Simulation summary

With MACE-MPA-0 (machine-learned potential), we obtain for MgPb3SnSe5 in R3m an average volume per atom of 28 Å³ per atom.
With DFT (PBEsol), we obtain for Ga2CO in R-3m an average volume per atom of 11 Å³ per atom.
Calculations on Cr3Rh4 in I4/mmm (ε_biax = -3% in the (001) plane) with DFT (PBEsol) yield an average volume per atom of 12 Å³ per atom.
With DFT-LDA, we obtain for Sc3Ga in Pm-3m an average volume per atom of 19 Å³ per atom.
Calculations on CaMn2O5 in Pmmn (+1% uniaxial strain along [001]) with DFT (PBEsol) yield an average volume per atom of 10 Å³ per atom.
Calculations on Hf3ZrO8 in P-4m2 (ε_biax = -2% in the (001) plane) with DFT (PBEsol) yield an average volume per atom of 11 Å³ per atom.
Calculations on C2N2O6Se2 in C2/c with MACE-MPA-0+D3(BJ) (machine-learned potential) (remark: doubtful: it relaxed to a cell whose proportions differ from the given one's by over 8%) yield an average volume per atom of 16 Å³ per atom.
Calculations on Pd7Cu in Fmmm with r2SCAN meta-GGA yield an average volume per atom of 15 Å³ per atom.
With r2SCAN+SOC, we obtain for CaLaSe2 in P4/mmm (ε_biax = +1.5% in the (001) plane) an average volume per atom of 28 Å³ per atom.
Calculations on Ti2Pd2GeSi in Pmc21 with PET-OMat-S (machine-learned potential) yield an average volume per atom of 15 Å³ per atom.
Calculations on MgCd4Zn2Te7 in Imm2 with MACE-MPA-0 (machine-learned potential) yield an average volume per atom of 34 Å³ per atom.
With OFR2, we obtain for PTeSe3 in P21/m (at p = 6 GPa) an average volume per atom of 21 Å³ per atom.
Calculations on SiCl3 in R-3 (-2.4% biaxial strain in the (0001) plane) with optB88-vdW yield an average volume per atom of 26 Å³ per atom.
With DFT (PBEsol), we obtain for Ga2Al2BAs5 in R3m an average volume per atom of 21 Å³ per atom.
With PET-OMat-S (machine-learned potential), we obtain for In4GaPSb4 in R3m an average volume per atom of 33 Å³ per atom.
Calculations on Nb6FeBi2 in P-62m with HSE06 hybrid DFT yield an average volume per atom of 19 Å³ per atom.